Calculations on cubic W6PtAl [Pm-3] with GGA-PBE yield an atomic volume of 15.8 Å³/atom.
Calculations on rock salt NaBr [Fm-3m] (+1.5% biaxial strain in the (111) plane) with GW (G0W0@PBE) yield a computed band gap of 6.37 eV. In the lab, unstrained NaBr (NaCl structure, Fm-3m) shows a band gap of 7.5 eV (approximate value).
With PBE+D3(BJ), we obtain for monoclinic HfPtS4 [P2/m] (-0.8% biaxial strain in the (001) plane) a maximum distance from S to its first-shell neighbors of 2.536 Å and an ε_⊥ (normal to the (001) plane) of 0.403 %.
With HSE06@PBE, we obtain for SnZnO2 [P4mm] (at 4 GPa) a computed band gap of 1.50 eV.